When a surface Zn atom (bonded to 3 O, and to N of the adsorbate; 1.1 Å below the adsorbate-free surface's top heavy atom) beside the adsorbed product of the step O-H* + In(NMe2)3 → O-In(NMe2)2* + HNMe2 on hydroxylated wurtzite ZnO(0001), with 5.6 bridging OH per nm² (coverage 0.92 per nm²) is calculated with r2SCAN ΔSCF on r2SCAN+rVV10 geometries (remark: its lab check passed, but had no case like this; the slab has an unscreened polarization field; the slab's own field lowers the top's lines by roughly 0.2 eV against the substrate's; its calibration, in a metal, may not carry over; the product may have lower forms; less sure, as electrons probably drifted into a level that the hole pulls down), the E$_B$(Zn 2p3/2) (adsorbate-free surface E$_{vac}$ = 0, calibrated to one experimental line) is 1024.25 eV.
We ran PBEsol ΔSCF on r2SCAN+rVV10 geometries on a surface Zn atom (bonded to 4 O; 2.6 Å below the adsorbate-free surface's top heavy atom) beside the adsorbed product of the step O-H* + O-AlCl2* → (O)2AlCl* + HCl (earlier: AlCl3 monomer binds at O-H and loses Cl as HCl) on a-InGaZnO$_4$ with OH coverage of 6.9 nm⁻² (coverage 0.86 per nm²) (remark: its lab check passed, but had no case like this; one small patch, and a learned potential made the glass; the surface is metastable, as it has a lower form; its calibration, in a metal, may not carry over; the product may have lower forms) and found that its E$_B$(Zn 2p3/2) (adsorbate-free surface E$_{vac}$ = 0, calibrated to one experimental line) is 1025.75 eV.
When a Zn atom (in C2H5Zn; bonded to C, and to Si of the surface) of the adsorbed product of the step Si-H* + ZnEt2 → Si-ZnEt* + C2H6 on Si$_{0.5}$Ge$_{0.5}$(100)(2×1) surface with one hydrogen atom bonded to each end of every dimer (coverage 0.82 per nm²) is calculated with HSE06 ΔSCF on r2SCAN+rVV10 geometries (remark: its lab check passed, but had no case like this; one random arrangement of the alloy; its calibration, in a metal, may not carry over; the product may have lower forms), the E$_B$(Zn 2p3/2) (adsorbate-free surface E$_{vac}$ = 0, calibrated to one experimental line) is 1027.11 eV.
We ran RPBE ΔSCF on r2SCAN+rVV10 geometries on a Zn atom (in C2H5Zn; bonded to C, and to 3 Ta of the surface) of reacted ZnEt2 (split into C2H5Zn (on Ta) and C2H5 (on Ta)) on clean (110) surface of tantalum (coverage 0.81 per nm²) (remark: its lab check passed, but had no case like this; its calibration, in a metal, may not carry over; other products may be lower) and found that its BE(Zn 2p3/2) relative to the Fermi edge with single-line experimental calibration is 1021.14 eV.
We ran RPBE ΔSCF on r2SCAN+rVV10 geometries on a Zn atom (bonded to 4 W of the surface) of the adsorbed product of the step ZnEt* → Zn* + Et* (earlier: ZnEt2 dissociates at its bond to Et) on bare W(110) (coverage 0.88 per nm²) (remark: its lab check passed, but had no case like this; its calibration, in a metal, may not carry over; the product may have lower forms) and found that its BE(Zn 2p3/2) relative to the Fermi edge with single-line experimental calibration is 1021.11 eV.